crystal & symmetry & system & theory & remark & result \\
\hline
Hf3Co7Ni2 & No. 12 & Ru dopant on a Ni site (Ru_{Ni}), 1 in 6 & DFT-r2SCAN & - & lattice constant a 8.213 Å; cell parameter along the b axis 4.749 Å; lattice parameter c 8.540 Å; avg. dopant–NN distance (6 neighbors) 2.487 Å; volume change per atom 0.780 % \\
SrMgGe3 & No. 63 & - & HSEsol & - & density of states within about 0.2 eV of the Fermi energy 0.274 states/eV per atom \\
TaAgPt3 & No. 8 & - & EAM (force field) & - & mean atomic volume 15.9 A^3/atom \\
Au2Cu13 & No. 2 & - & PET-OMAD-S (machine-learned potential) & - & mean atomic volume 12.2 A^3/atom \\
La3Ru2Zn9 & No. 12 & neutral Ru antisite on the La site (Ru_{La}) (17-fold site), 28-atom cell & DFT-r2SCAN & - & average outward relaxation of the first-neighbor shell around the defect -0.133 Å; displacement d_max of the most displaced host atom 0.967 Å \\
Fe6ZrGe4 (0001) & No. 166 & 19.7 Å film & r2SCAN+rVV10 & not the ground state & WF 5.20 eV \\
Fe2P-type Co2P & - & - & PBEsol+DMFT & - & largest screened d-shell local moment in the paramagnetic phase 0.418 μ_B; maximum equal-time d-shell moment 1.436 μ_B \\
PtTa2Se6 & C2/m & - & r2SCAN+rVV10 & - & heat of formation -0.78 eV per atom \\
NbVC & No. 156 & - & DFT-HSE06 & - & density of states within about 0.4 eV of the Fermi energy 0.331 states/eV per atom \\
Fe2Co & No. 164 & - & DFT-r2SCAN & - & B0 194 GPa \\
Hf6In2N & P-3m1 & (0001) surface, 5.1 Å film & DFT-PBEsol & - & WF 4.30 eV \\
Pt3Zn2 & - & thin (0001)-oriented layer, about 11 Å thick ({111} on the underlying cubic axes), with Ir for the outermost Pt & SCAN+rVV10 & - & density of states within about 0.2 eV of the Fermi energy 0.745 states/eV per atom \\
ScHfZr2N & P2/m & W substituting for Zr, 1 in 12 & DFT-PBEsol & - & density of states within about 0.4 eV of the Fermi energy 0.904 states/eV per atom \\
CaMg2Y3 & No. 123 & - & PET-OMAD-S (machine-learned potential) & - & mean atomic volume 29.5 A^3/atom \\
Sc10In3Sb3 & P-62m & neutral In vacancy, 32-atom cell & DFT-PBEsol & - & density of states within about 0.4 eV of the Fermi energy 0.943 states/eV per atom \\
SnBiTe3 & P-31m & - & PET-OMat-S (machine-learned potential) & doubtful: it includes the strain energy of another functional's geometry & heat of formation -0.17 eV per atom \\